Calculated properties

## LaMgAlSiN₄ (space group P3₁)
r2SCAN meta-GGA results
theoretical density: 4.60 g/cm^3
E_compound − E_competing phases: 70 meV/atom
cohesive energy per atom: 5.54 eV per atom